DFT results

With r2SCAN, we obtain for BaCuIn2Sn [I4mm] a shear modulus of 26.2 GPa, a Young's modulus of 66.7 GPa, a Poisson ratio of 0.28, a density of 6.88 g/cm³, a hydrostatic bulk modulus of 49.6 GPa and a universal anisotropy index of 0.62. With r2SCAN+U, we obtain for Zn₂VO₉P₂ [#108] a shear modulus of 27.2 GPa, a Young's modulus of 73.2 GPa, a Poisson ratio of 0.35, a density of 3.58 g/cm³, a hydrostatic bulk modulus of 77.8 GPa and a universal anisotropy index of 2.9. Calculations on In₃Au₂Ca₃ [#189] with r2SCAN yield a shear modulus of 22.5 GPa, a Young's modulus of 58.8 GPa, a Poisson ratio of 0.30, a density of 7.03 g/cm³, a hydrostatic bulk modulus of 48.6 GPa and a universal anisotropy index of 0.68. Calculations on C₇H₉Cl₄Hg₂NO [#2] with r2SCAN+rVV10 yield a shear modulus of 4.8 GPa, a Young's modulus of 13.2 GPa, a Poisson ratio of 0.36, a density of 3.47 g/cm³, a hydrostatic bulk modulus of 15.8 GPa and a universal anisotropy index of 2.8. Calculations on Cu₄Dy₃Si₄ [#71] with r2SCAN yield a shear modulus of 83.7 GPa, a Young's modulus of 203 GPa, a Poisson ratio of 0.21, a density of 7.77 g/cm³, a hydrostatic bulk modulus of 116 GPa and a universal anisotropy index of 0.09. Calculations on Sc₆YLa [#187] with r2SCAN yield a shear modulus of 27.8 GPa, a Young's modulus of 69.6 GPa, a Poisson ratio of 0.25, a density of 3.75 g/cm³, a hydrostatic bulk modulus of 46.9 GPa and a universal anisotropy index of 0.10. Calculations on In₃Zr₃Hf₂ [#71] with r2SCAN yield a shear modulus of 46.7 GPa, a Young's modulus of 122 GPa, a Poisson ratio of 0.31, a density of 9.17 g/cm³, a hydrostatic bulk modulus of 105 GPa and a universal anisotropy index of 1.6. With r2SCAN, we obtain for Ga₅Co₄V [#123] a shear modulus of 89.7 GPa, a Young's modulus of 226 GPa, a Poisson ratio of 0.26, a density of 8.62 g/cm³, a hydrostatic bulk modulus of 157 GPa and a universal anisotropy index of 0.66. Calculations on SnAg₂Sc [#123] with r2SCAN yield a shear modulus of 35.2 GPa, a Young's modulus of 93.0 GPa, a Poisson ratio of 0.32, a density of 7.92 g/cm³, a hydrostatic bulk modulus of 86.2 GPa and a universal anisotropy index of 0.31. Calculations on MoNbSe₄ [#187] with r2SCAN+rVV10 yield a shear modulus of 27.6 GPa, a Young's modulus of 69.3 GPa, a Poisson ratio of 0.26, a density of 6.51 g/cm³, a hydrostatic bulk modulus of 34.5 GPa and a universal anisotropy index of 4.8. With r2SCAN, we obtain for Rh₃Sm₂Ge₅ [#72] a shear modulus of 50.7 GPa, a Young's modulus of 135 GPa, a Poisson ratio of 0.33, a density of 8.95 g/cm³, a hydrostatic bulk modulus of 132 GPa and a universal anisotropy index of 0.61. Calculations on GaAuCu₂ [#59] with r2SCAN yield a shear modulus of 40.1 GPa, a Young's modulus of 110 GPa, a Poisson ratio of 0.37, a density of 11.8 g/cm³, a hydrostatic bulk modulus of 144 GPa and a universal anisotropy index of 0.14. With r2SCAN, we obtain for Au₃CuLa₄ [#25] a shear modulus of 15.2 GPa, a Young's modulus of 42.4 GPa, a Poisson ratio of 0.39, a density of 9.24 g/cm³, a hydrostatic bulk modulus of 65.0 GPa and a universal anisotropy index of 2.7. Calculations on Zr₆Sb₂N [#12] with r2SCAN yield a shear modulus of 59.7 GPa, a Young's modulus of 155 GPa, a Poisson ratio of 0.30, a density of 7.29 g/cm³, a hydrostatic bulk modulus of 128 GPa and a universal anisotropy index of 0.28. Calculations on PtSi [I4/mcm] with r2SCAN yield a shear modulus of 41.1 GPa, a Young's modulus of 112 GPa, a Poisson ratio of 0.36, a density of 9.45 g/cm³, a hydrostatic bulk modulus of 134 GPa and a universal anisotropy index of 6.9. Experiment gives PtSi (orthorhombic, Pnma) a density of 12.4 g/cm³ (298 K). With r2SCAN, we obtain for argyrodite-type Ag₈SiS₆ [#33] a shear modulus of 12.3 GPa, a Young's modulus of 34.2 GPa, a Poisson ratio of 0.39, a density of 6.05 g/cm³, a hydrostatic bulk modulus of 49.9 GPa and a universal anisotropy index of 0.39. In the lab, it shows a density of 6.21 g/cm³ (theoretical density from lattice parameters). With r2SCAN, we obtain for CoFe₂ [#65] a shear modulus of 107 GPa, a Young's modulus of 271 GPa, a Poisson ratio of 0.27, a density of 8.25 g/cm³, a hydrostatic bulk modulus of 197 GPa and a universal anisotropy index of 0.46. With r2SCAN, we obtain for Pt₂MnMo [#123] a shear modulus of 128 GPa, a Young's modulus of 321 GPa, a Poisson ratio of 0.26, a density of 15 g/cm³, a hydrostatic bulk modulus of 221 GPa and a universal anisotropy index of 0.39. Calculations on quadruple perovskite Mn₇NaO₁₂ [#204] with r2SCAN+U yield a shear modulus of 84.1 GPa, a Young's modulus of 221 GPa, a Poisson ratio of 0.32, a density of 5.07 g/cm³, a hydrostatic bulk modulus of 201 GPa and a universal anisotropy index of 0.07. Calculations on Mo₂RhCsO₈ [#164] with r2SCAN yield a shear modulus of 19.6 GPa, a Young's modulus of 49.2 GPa, a Poisson ratio of 0.26, a density of 4.06 g/cm³, a hydrostatic bulk modulus of 24.3 GPa and a universal anisotropy index of 1.6. Calculations on NiGeP [#31] with r2SCAN yield a shear modulus of 87.9 GPa, a Young's modulus of 216 GPa, a Poisson ratio of 0.23, a density of 6.23 g/cm³, a hydrostatic bulk modulus of 128 GPa and a universal anisotropy index of 1.4. Calculations on LaInAs₂O₈ [#82] with r2SCAN yield a shear modulus of 39.4 GPa, a Young's modulus of 108 GPa, a Poisson ratio of 0.38, a density of 6.06 g/cm³, a hydrostatic bulk modulus of 141 GPa and a universal anisotropy index of 1.1. Calculations on In₄Y₅ [#193] with r2SCAN yield a shear modulus of 34.2 GPa, a Young's modulus of 85.9 GPa, a Poisson ratio of 0.26, a density of 6.01 g/cm³, a hydrostatic bulk modulus of 57.9 GPa and a universal anisotropy index of 0.09. Calculations on C₄H₉NO [#14] with r2SCAN+rVV10 yield a shear modulus of 6.8 GPa, a Young's modulus of 17.2 GPa, a Poisson ratio of 0.27, a density of 1.22 g/cm³, a hydrostatic bulk modulus of 11.4 GPa and a universal anisotropy index of 2.5.